Relaxed structures from a DFT study of interstitial H at the perfect 60° dislocation in Si (Fd-3m)

They can include metastable forms and reference structures, such as a clean host or a free molecule. Learned potentials proposed many of the starting structures, and made any amorphous part.

The defect in the dipole's cell (HSi576, charge -3), relaxed in r2SCAN:
577
Lattice="18.2425 -18.9558 -1.0481 21.6862 18.9558 0.6063 0 0 15.3992" pbc="T T T"
Si 23.812 -0.407 -0.19
Si 25.951 0.446 -0.198
Si 17.625 -2.762 -0.054
Si 19.853 -16.205 0.009
Si 22.127 -15.401 0.021
Si 15.477 -3.6 0.011
Si 22.087 -3.564 -0.031
Si 24.29 -2.744 -0.018
Si 15.548 -15.418 0.066
Si 15.671 -13.073 0.135
Si 22.286 -13.039 0.072
Si 24.552 -12.279 0.111
Si 17.873 -12.246 0.09
Si 17.904 -9.89 0.11
Si 24.584 -9.895 0.11
Si 20.112 -9.085 0.087
Si 13.502 -6.838 0.149
Si 20.049 -6.725 0.058
Si 26.799 -6.694 0.119
Si 15.644 -5.953 0.093
Si 22.258 -5.927 0.055
Si 28.689 -3.449 0.073
Si 11.293 -3.179 0.145
Si 13.546 -9.157 0.177
Si 26.83 -9.105 0.165
Si 29.027 -5.825 0.171
H 30.283 -2.775 0.246
Si 11.346 -9.889 0.342
Si 10.89 -0.93 0.327
Si 31.976 -2.518 0.399
Si 9.123 -6.142 0.482
Si 38.822 -0.435 0.511
Si 32.383 -0.22 0.455
Si 34.625 0.457 0.517
Si 6.906 -6.782 0.602
Si 9.137 -3.854 0.589
Si 35.022 2.772 0.73
Si 4.976 -2.739 0.755
Si 30.808 3.832 0.892
Si 33.037 6.759 0.878
Si 5.431 -0.404 0.967
Si 7.704 0.316 1.034
Si 1.158 0.415 0.972
Si 30.819 6.119 0.998
Si 29.071 0.883 1.148
Si 8.409 2.623 1.13
Si 28.596 9.866 1.138
Si 28.655 3.135 1.331
Si 10.845 3.293 1.334
Si 10.846 5.746 1.29
Si 13.095 6.638 1.349
Si 26.441 6.809 1.327
Si 13.086 9.063 1.306
Si 26.396 9.13 1.301
Si 24.291 13.071 1.345
Si 17.673 5.91 1.417
Si 24.294 5.932 1.385
Si 19.885 6.707 1.417
Si 19.831 9.069 1.391
Si 15.341 9.859 1.365
Si 22.042 9.876 1.368
Si 22.086 12.235 1.39
Si 15.393 12.25 1.368
Si 17.664 13.014 1.408
Si 24.445 15.423 1.416
Si 15.621 2.725 1.481
Si 22.304 2.744 1.527
Si 17.829 3.547 1.499
Si 24.456 3.58 1.465
Si 17.854 15.377 1.464
Si 20.125 16.184 1.474
Si 13.977 -0.459 1.671
Si 20.532 -0.417 1.721
Si 27.178 -0.295 1.743
Si 16.116 0.389 1.659
Si 22.71 0.403 1.73
Si 18.795 -15.4 1.95
Si 18.75 -3.572 1.887
Si 14.376 -2.81 1.932
Si 20.931 -2.762 1.876
Si 16.567 -16.245 1.973
Si 18.954 -13.042 2.005
Si 21.187 -12.238 2
Si 21.226 -9.873 2.012
Si 16.805 -9.102 2.041
Si 23.46 -9.085 2.027
Si 16.741 -6.749 2.018
Si 23.411 -6.709 1.993
Si 18.924 -5.931 1.976
Si 25.641 -5.894 2.027
Si 12.362 -3.906 2.049
Si 25.479 -3.513 1.961
Si 27.687 -2.623 2.019
Si 14.597 -12.269 2.07
Si 14.621 -9.932 2.099
Si 27.976 -9.923 2.108
Si 30.221 -6.61 2.125
Si 12.435 -6.19 2.125
Si 32.522 -5.883 2.237
Si 10.239 -9.167 2.305
Si 31.209 0.706 2.266
Si 10.228 -6.865 2.367
Si 32.765 -3.509 2.352
Si 35.065 -2.769 2.379
Si 35.556 -0.433 2.445
Si 8.115 -2.947 2.549
Si 37.812 0.376 2.463
Si 5.856 -5.958 2.551
Si 5.926 -3.628 2.648
Si 33.987 3.608 2.673
Si 10.843 -0.898 2.774
Si 31.776 2.936 2.759
Si 34.073 5.939 2.776
Si 2.2 -0.397 2.899
Si 4.477 0.415 2.937
Si 8.564 -0.664 2.955
Si 4.973 2.746 2.995
Si 29.722 6.821 2.973
Si 29.698 9.126 3.034
Si 7.31 3.47 3.059
Si 7.431 5.859 3.093
Si 27.555 6.036 3.233
Si 9.715 6.601 3.193
Si 11.961 9.91 3.21
Si 25.306 9.934 3.221
Si 12.152 2.625 3.313
Si 14.285 5.877 3.293
Si 21.003 5.913 3.348
Si 16.518 6.69 3.331
Si 23.188 6.726 3.308
Si 16.477 9.068 3.299
Si 23.132 9.08 3.287
Si 18.715 9.855 3.316
Si 18.767 12.22 3.332
Si 25.335 12.263 3.256
Si 21.004 13.026 3.328
Si 18.988 2.746 3.445
Si 25.558 2.791 3.407
Si 14.396 3.495 3.371
Si 21.172 3.556 3.433
Si 27.653 3.708 3.359
Si 21.191 15.383 3.392
Si 23.424 16.225 3.371
Si 12.69 0.306 3.498
Si 17.221 -0.425 3.625
Si 19.384 0.402 3.619
Si 23.918 -0.395 3.676
Si 26.09 0.481 3.678
Si 22.08 -3.561 3.829
Si 17.634 -2.767 3.803
Si 19.861 -16.198 3.864
Si 15.503 -15.441 3.904
Si 22.13 -15.386 3.873
Si 22.294 -13.025 3.923
Si 17.862 -12.256 3.939
Si 20.108 -9.088 3.936
Si 20.049 -6.725 3.906
Si 15.643 -5.959 3.948
Si 22.259 -5.925 3.906
Si 15.488 -3.604 3.857
Si 11.216 -2.999 3.858
Si 24.285 -2.745 3.854
Si 15.654 -13.086 3.975
Si 24.56 -12.261 3.959
Si 17.898 -9.897 3.96
Si 24.601 -9.872 3.959
Si 26.853 -9.074 4.014
Si 26.837 -6.652 3.97
Si 29.086 -5.762 4.026
Si 29.084 -3.316 3.956
Si 13.55 -9.187 4.056
Si 13.514 -6.875 4.053
Si 11.343 -9.909 4.198
Si 31.527 -2.641 4.186
Si 32.099 -0.309 4.207
Si 9.132 -6.096 4.319
Si 34.443 0.403 4.327
Si 6.916 -6.755 4.444
Si 9.129 -3.796 4.412
Si 38.842 -0.44 4.375
Si 5.001 -2.74 4.622
Si 34.96 2.727 4.563
Si 33.028 6.737 4.737
Si 1.151 0.425 4.822
Si 30.818 3.778 4.768
Si 5.532 -0.417 4.86
Si 30.811 6.078 4.86
Si 7.875 0.294 4.972
Si 8.441 2.629 4.992
Si 28.599 9.89 4.982
Si 10.852 5.748 5.144
Si 26.428 6.849 5.124
Si 26.393 9.162 5.122
Si 10.86 3.299 5.193
Si 24.296 5.939 5.228
Si 13.097 6.64 5.199
Si 13.086 9.063 5.156
Si 19.831 9.068 5.243
Si 15.34 9.857 5.217
Si 22.043 9.875 5.22
Si 15.388 12.246 5.22
Si 22.088 12.235 5.244
Si 24.297 13.066 5.208
Si 15.61 2.726 5.329
Si 28.73 2.974 5.316
Si 24.446 3.584 5.318
Si 17.67 5.907 5.269
Si 19.883 6.705 5.27
Si 17.661 13.009 5.26
Si 17.883 15.368 5.339
Si 24.461 15.421 5.283
Si 20.14 16.182 5.338
Si 22.296 2.75 5.37
Si 17.825 3.541 5.35
Si 13.843 -0.502 5.493
Si 16.01 0.379 5.493
Si 22.71 0.409 5.545
Si 20.545 -0.417 5.552
Si 18.75 -3.575 5.744
Si 20.929 -2.763 5.732
Si 27.251 -0.322 5.672
Si 16.546 -16.244 5.813
Si 18.782 -15.403 5.796
Si 23.418 -6.706 5.842
Si 18.93 -5.932 5.828
Si 12.289 -3.74 5.812
Si 25.536 -3.509 5.791
Si 14.375 -2.812 5.767
Si 27.79 -2.642 5.842
Si 18.95 -13.045 5.854
Si 14.611 -12.285 5.925
Si 21.185 -12.238 5.851
Si 21.228 -9.872 5.862
Si 16.808 -9.101 5.892
Si 23.464 -9.083 5.877
Si 16.748 -6.747 5.869
Si 12.386 -6.066 5.942
Si 25.651 -5.89 5.876
Si 14.636 -9.958 5.958
Si 27.98 -9.915 5.958
Si 30.228 -6.613 5.978
Si 10.242 -9.148 6.146
Si 32.514 -5.873 6.085
Si 32.648 -3.485 6.126
Si 10.219 -6.844 6.206
Si 34.995 -2.763 6.191
Si 35.495 -0.432 6.249
Si 31.389 0.644 6.222
Si 37.775 0.378 6.288
Si 5.874 -5.954 6.407
Si 8.179 -2.948 6.422
Si 29.106 0.872 6.398
Si 5.973 -3.621 6.512
Si 34.025 3.61 6.535
Si 31.833 2.928 6.631
Si 34.088 5.939 6.63
Si 2.183 -0.393 6.731
Si 4.439 0.43 6.748
Si 4.976 2.753 6.837
Si 29.713 6.843 6.813
Si 8.767 -0.722 6.913
Si 7.312 3.488 6.899
Si 7.433 5.872 6.938
Si 29.701 9.145 6.874
Si 9.716 6.61 7.041
Si 27.581 3.88 7.126
Si 14.28 5.87 7.145
Si 27.507 6.164 7.052
Si 23.138 9.081 7.137
Si 11.963 9.91 7.063
Si 25.324 9.909 7.081
Si 25.354 12.248 7.112
Si 12.154 2.593 7.173
Si 25.561 2.79 7.243
Si 14.392 3.485 7.225
Si 21.011 5.913 7.199
Si 16.514 6.686 7.182
Si 23.197 6.727 7.158
Si 16.474 9.063 7.15
Si 18.711 9.851 7.168
Si 18.762 12.215 7.183
Si 20.998 13.021 7.178
Si 21.19 15.377 7.249
Si 23.414 16.23 7.219
Si 18.991 2.746 7.295
Si 21.176 3.554 7.285
Si 17.217 -0.42 7.439
Si 12.754 0.278 7.423
Si 19.393 0.401 7.448
Si 23.819 -0.406 7.51
Si 25.961 0.439 7.5
Si 17.615 -2.761 7.644
Si 19.856 -16.202 7.709
Si 22.131 -15.393 7.721
Si 15.469 -3.6 7.71
Si 22.1 -3.564 7.668
Si 24.311 -2.741 7.683
Si 15.515 -15.443 7.765
Si 15.658 -13.092 7.835
Si 22.295 -13.03 7.772
Si 17.863 -12.255 7.79
Si 24.562 -12.264 7.811
Si 17.9 -9.897 7.81
Si 24.603 -9.873 7.81
Si 20.11 -9.087 7.786
Si 13.5 -6.838 7.848
Si 20.051 -6.726 7.757
Si 26.844 -6.648 7.821
Si 15.641 -5.953 7.792
Si 22.261 -5.926 7.754
Si 29.096 -3.305 7.831
Si 11.294 -3.179 7.845
Si 13.545 -9.157 7.876
Si 26.855 -9.072 7.865
Si 29.094 -5.757 7.88
Si 11.345 -9.888 8.041
Si 10.891 -0.93 8.028
Si 31.545 -2.638 8.054
Si 32.254 -0.332 8.144
Si 9.123 -6.141 8.182
Si 38.82 -0.437 8.211
Si 34.531 0.387 8.215
Si 6.907 -6.782 8.302
Si 9.137 -3.854 8.289
Si 34.981 2.721 8.427
Si 4.983 -2.739 8.455
Si 30.809 3.833 8.591
Si 33.036 6.761 8.578
Si 5.435 -0.405 8.667
Si 7.707 0.317 8.733
Si 1.155 0.418 8.672
Si 30.819 6.12 8.697
Si 29.058 0.902 8.848
Si 8.411 2.623 8.83
Si 28.595 9.866 8.838
Si 28.651 3.152 9.031
Si 10.846 3.293 9.034
Si 10.847 5.746 8.989
Si 13.095 6.637 9.049
Si 26.44 6.81 9.03
Si 13.086 9.061 9.006
Si 26.396 9.13 9.002
Si 24.292 13.068 9.046
Si 17.673 5.911 9.117
Si 24.295 5.931 9.084
Si 19.885 6.706 9.117
Si 19.831 9.067 9.091
Si 15.338 9.861 9.065
Si 22.042 9.874 9.068
Si 22.086 12.231 9.09
Si 15.384 12.252 9.068
Si 17.655 13.014 9.108
Si 24.455 15.42 9.117
Si 15.62 2.726 9.18
Si 22.304 2.745 9.224
Si 17.828 3.548 9.199
Si 24.457 3.578 9.163
Si 17.831 15.378 9.164
Si 20.11 16.184 9.175
Si 13.977 -0.459 9.37
Si 20.531 -0.416 9.417
Si 27.185 -0.296 9.449
Si 16.115 0.39 9.358
Si 22.709 0.405 9.425
Si 18.789 -15.4 9.644
Si 18.741 -3.573 9.578
Si 25.534 -3.5 9.639
Si 14.374 -2.809 9.632
Si 20.92 -2.763 9.562
Si 16.559 -16.249 9.668
Si 18.954 -13.042 9.703
Si 21.187 -12.235 9.698
Si 21.23 -9.871 9.71
Si 16.802 -9.104 9.74
Si 23.466 -9.079 9.725
Si 16.738 -6.75 9.716
Si 23.42 -6.702 9.689
Si 18.921 -5.932 9.673
Si 25.653 -5.883 9.722
Si 12.36 -3.907 9.75
Si 27.779 -2.611 9.692
Si 14.593 -12.273 9.767
Si 14.619 -9.934 9.797
Si 27.978 -9.921 9.808
Si 30.226 -6.621 9.83
Si 12.434 -6.19 9.825
Si 32.513 -5.883 9.943
Si 10.238 -9.167 10.005
Si 32.639 -3.5 9.993
Si 31.187 0.701 9.965
Si 10.227 -6.865 10.067
Si 34.988 -2.769 10.05
Si 35.532 -0.445 10.134
Si 8.118 -2.947 10.25
Si 37.793 0.374 10.152
Si 5.857 -5.958 10.251
Si 5.93 -3.629 10.349
Si 33.981 3.601 10.368
Si 10.845 -0.898 10.475
Si 31.772 2.928 10.456
Si 34.071 5.933 10.472
Si 2.203 -0.397 10.593
Si 4.479 0.417 10.634
Si 8.566 -0.664 10.654
Si 4.976 2.747 10.692
Si 29.721 6.821 10.672
Si 29.698 9.126 10.734
Si 7.312 3.472 10.757
Si 7.433 5.86 10.791
Si 27.555 6.036 10.936
Si 9.716 6.603 10.892
Si 11.962 9.904 10.913
Si 25.306 9.933 10.922
Si 12.152 2.625 11.013
Si 14.285 5.877 10.994
Si 21.003 5.913 11.048
Si 16.518 6.691 11.031
Si 23.188 6.725 11.007
Si 16.476 9.069 10.999
Si 23.133 9.079 10.986
Si 18.714 9.854 11.015
Si 18.763 12.219 11.029
Si 25.336 12.261 10.956
Si 21.001 13.024 11.025
Si 18.988 2.746 11.143
Si 25.558 2.791 11.106
Si 14.397 3.495 11.072
Si 21.171 3.556 11.131
Si 27.654 3.707 11.065
Si 21.194 15.381 11.08
Si 23.426 16.225 11.065
Si 12.691 0.306 11.198
Si 17.22 -0.425 11.324
Si 19.383 0.401 11.317
Si 23.912 -0.394 11.371
Si 26.084 0.482 11.377
Si 22.07 -3.563 11.501
Si 17.633 -2.767 11.5
Si 24.269 -2.745 11.508
Si 19.859 -16.199 11.556
Si 15.501 -15.442 11.599
Si 22.129 -15.387 11.568
Si 22.293 -13.026 11.62
Si 17.86 -12.257 11.636
Si 20.107 -9.089 11.633
Si 20.046 -6.727 11.601
Si 15.642 -5.96 11.647
Si 22.255 -5.927 11.598
Si 15.488 -3.605 11.556
Si 11.218 -2.999 11.561
Si 15.652 -13.087 11.672
Si 24.559 -12.262 11.657
Si 17.897 -9.898 11.657
Si 24.6 -9.874 11.657
Si 26.852 -9.075 11.713
Si 26.834 -6.654 11.668
Si 29.082 -5.763 11.725
Si 29.067 -3.316 11.68
Si 13.549 -9.188 11.755
Si 13.513 -6.876 11.752
Si 11.342 -9.912 11.896
Si 31.509 -2.638 11.908
Si 32.092 -0.308 11.907
Si 9.132 -6.096 12.02
Si 34.439 0.4 12.023
Si 6.917 -6.756 12.144
Si 9.13 -3.795 12.114
Si 38.84 -0.442 12.057
Si 5.001 -2.74 12.32
Si 34.957 2.725 12.259
Si 33.025 6.733 12.434
Si 1.149 0.424 12.511
Si 30.815 3.772 12.466
Si 5.532 -0.417 12.556
Si 30.808 6.073 12.559
Si 7.875 0.294 12.671
Si 8.441 2.629 12.69
Si 28.599 9.889 12.682
Si 10.852 5.748 12.843
Si 26.429 6.848 12.826
Si 26.393 9.161 12.823
Si 10.86 3.298 12.892
Si 24.295 5.939 12.928
Si 13.098 6.638 12.9
Si 13.086 9.06 12.857
Si 19.83 9.067 12.941
Si 15.339 9.859 12.918
Si 22.043 9.875 12.919
Si 15.385 12.25 12.923
Si 22.088 12.235 12.941
Si 24.296 13.066 12.906
Si 15.611 2.725 13.028
Si 28.731 2.955 13.019
Si 17.825 3.541 13.05
Si 24.445 3.585 13.017
Si 17.67 5.906 12.968
Si 19.883 6.704 12.97
Si 17.659 13.01 12.958
Si 17.867 15.37 12.996
Si 24.46 15.421 12.977
Si 20.131 16.181 13.012
Si 22.296 2.75 13.069
Si 13.845 -0.503 13.193
Si 20.543 -0.418 13.25
Si 16.012 0.378 13.193
Si 22.707 0.408 13.243
Si 18.754 -3.575 13.438
Si 20.934 -2.763 13.421
Si 27.233 -0.322 13.374
Si 16.551 -16.241 13.507
Si 18.786 -15.404 13.49
Si 21.183 -12.242 13.548
Si 23.403 -6.717 13.537
Si 18.931 -5.932 13.525
Si 12.292 -3.741 13.513
Si 25.447 -3.529 13.453
Si 14.379 -2.812 13.468
Si 27.651 -2.665 13.483
Si 18.948 -13.046 13.551
Si 14.612 -12.284 13.623
Si 21.222 -9.878 13.559
Si 16.809 -9.101 13.591
Si 23.456 -9.093 13.574
Si 16.749 -6.746 13.568
Si 12.388 -6.067 13.642
Si 25.63 -5.905 13.568
Si 14.637 -9.957 13.656
Si 27.976 -9.919 13.658
Si 30.222 -6.611 13.677
Si 10.242 -9.15 13.845
Si 32.517 -5.868 13.795
Si 32.726 -3.483 13.796
Si 10.219 -6.845 13.906
Si 35.043 -2.76 13.874
Si 35.515 -0.422 13.94
Si 31.403 0.643 13.926
Si 37.791 0.379 13.978
Si 5.873 -5.954 14.106
Si 8.177 -2.947 14.123
Si 29.114 0.844 14.104
Si 5.97 -3.621 14.211
Si 34.028 3.612 14.233
Si 31.834 2.932 14.331
Si 34.089 5.941 14.327
Si 2.179 -0.393 14.425
Si 4.437 0.427 14.444
Si 4.972 2.752 14.534
Si 29.714 6.841 14.512
Si 8.765 -0.722 14.612
Si 7.31 3.486 14.597
Si 7.43 5.869 14.636
Si 29.702 9.144 14.574
Si 9.715 6.608 14.74
Si 27.585 3.87 14.827
Si 14.281 5.869 14.846
Si 27.51 6.156 14.752
Si 16.475 9.063 14.848
Si 23.138 9.082 14.837
Si 11.962 9.91 14.762
Si 25.323 9.91 14.78
Si 25.353 12.249 14.811
Si 12.154 2.593 14.872
Si 25.558 2.794 14.943
Si 14.393 3.485 14.925
Si 21.011 5.912 14.898
Si 16.514 6.686 14.881
Si 23.197 6.728 14.858
Si 18.712 9.852 14.866
Si 18.764 12.217 14.879
Si 20.999 13.023 14.875
Si 21.181 15.38 14.933
Si 23.408 16.23 14.91
Si 18.992 2.745 14.994
Si 21.177 3.553 14.986
Si 17.219 -0.421 15.14
Si 12.754 0.278 15.123
Si 19.395 0.4 15.148
